DFT results

## Al6 Pt1 Sr1 (P4/mmm), Pd_Pt, 1 in 4
r2SCAN+SOC results
density of electronic states g(E) within roughly 0.4 eV on either side of the Fermi level: 0.273 states/eV per atom

## Ag2 Bi1 F8 Sr1 (P-1)
r2SCAN+SOC results
density of electronic states g(E) within roughly 0.4 eV on either side of the Fermi level: 0.488 states/eV per atom

## Pt3SSe3Te2 (P1)
OFR2 results
density of electronic states g(E) within roughly 0.4 eV on either side of the Fermi level: 0.311 states/eV per atom

## SrAu2ZnGa (I-4m2)
r2SCAN+SOC results
density of electronic states g(E) within roughly 0.4 eV on either side of the Fermi level: 0.427 states/eV per atom

## C1 P1 Ru2 Y1 (C2/c), Ca_Y, 1 in 6
r2SCAN results
density of electronic states g(E) within roughly 0.4 eV on either side of the Fermi level: 0.368 states/eV per atom

## CoNiCr4S8 (I-4m2), neutral Ni-on-S antisite (next to 1 Co and 3 Cr), 28-atom cell
r2SCAN results
remark: doubtful
density of electronic states g(E) within roughly 0.4 eV on either side of the Fermi level: 0.465 states/eV per atom
spin polarization around the Fermi energy: 27.21 %
total spin magnetic moment of the cell: 22.38 μ_B
largest single-site spin moment (m_max): 3.019 μ_B

## Zr2TiSe3Te3 (P3m1), P substituting for Se (site 3 of 3), 1 in 12
rVV10 results
density of electronic states g(E) within roughly 0.4 eV on either side of the Fermi level: 0.325 states/eV per atom

## CrRu2Sn (R-3m), Al substituting for Sn, 1 in 8
PBEsol results
density of electronic states g(E) within roughly 0.4 eV on either side of the Fermi level: 0.657 states/eV per atom
total spin magnetic moment of the cell: 0.000 μ_B
largest single-site spin moment (m_max): 2.299 μ_B

## A15 V3Sn, In_V, 1 in 24
r2SCAN-L results
density of electronic states g(E) within roughly 0.4 eV on either side of the Fermi level: 1.076 states/eV per atom

## Ge1 Zr3 (P1), V_Zr^× (4-fold site), 32-atom cell
PBEsol results
density of electronic states g(E) within roughly 0.4 eV on either side of the Fermi level: 1.014 states/eV per atom

## B8 Co7 Ni1 (Pm), Co_B^× (site 2 of 8), 32-atom cell
r2SCAN results
density of electronic states g(E) within roughly 0.4 eV on either side of the Fermi level: 0.398 states/eV per atom
spin polarization around the Fermi energy: -18.87 %
total spin magnetic moment of the cell: 2.755 μ_B
largest single-site spin moment (m_max): 1.331 μ_B

## B1 S3 Te4 Y8 (R-3m)
PBEsol results
density of electronic states g(E) within roughly 0.4 eV on either side of the Fermi level: 0.328 states/eV per atom

## Cu1 In3 Pd12 (P4/mmm)
vdW-DF-cx results
density of electronic states g(E) within roughly 0.4 eV on either side of the Fermi level: 0.800 states/eV per atom

## Au4 Ca3 La1 (Im-3m)
PBEsol results
density of electronic states g(E) within roughly 0.4 eV on either side of the Fermi level: 0.653 states/eV per atom

## Ge2 Ir1 (Fm-3m)
PBEsol results
density of electronic states g(E) within roughly 0.4 eV on either side of the Fermi level: 0.441 states/eV per atom

## Cr3 O8 Zn2 (C2/m)
r2SCAN results
density of electronic states g(E) within roughly 0.4 eV on either side of the Fermi level: 0.308 states/eV per atom
spin polarization around the Fermi energy: 100 %
largest single-site spin moment (m_max): 1.964 μ_B

## In1 Mg1 Rh2 (P4/mmm), V_Mg^×, 32-atom cell
HSE06 results
density of electronic states g(E) within roughly 0.4 eV on either side of the Fermi level: 0.326 states/eV per atom

## Ga3 Hf3 Sb3 Zr7 (P-62m), Zr_Hf^×, 32-atom cell
PBEsol results
density of electronic states g(E) within roughly 0.4 eV on either side of the Fermi level: 0.605 states/eV per atom

## Ga16 Ni1 Pt11 Sr4 (I4mm)
rev-vdW-DF2 results
density of electronic states g(E) within roughly 0.4 eV on either side of the Fermi level: 0.433 states/eV per atom

## AgCu2I4 (P-42m), Cd substituting for Cu, 1 in 8
vdW-DF3-opt1 results
density of electronic states g(E) within roughly 0.4 eV on either side of the Fermi level: 0.696 states/eV per atom

## 4Hb-TaSe2 (P63/mmc), Ru substituting for Ta (site 2 of 2), 1 in 12
optB88-vdW results
density of electronic states g(E) within roughly 0.4 eV on either side of the Fermi level: 0.405 states/eV per atom

## Ba2 Sn3 Zn6 (P31m), Zn_i^×, 33-atom cell
HSE06 results
density of electronic states g(E) within roughly 0.4 eV on either side of the Fermi level: 0.178 states/eV per atom

## Be12 Nb1 (I4/mmm), Be_Nb^×, 52-atom cell
LDA results
density of electronic states g(E) within roughly 0.4 eV on either side of the Fermi level: 0.174 states/eV per atom

## Ga2 N1 Ti6 (P4/mmm), Si_Ga, 1 in 8
r2SCAN results
density of electronic states g(E) within roughly 0.4 eV on either side of the Fermi level: 0.951 states/eV per atom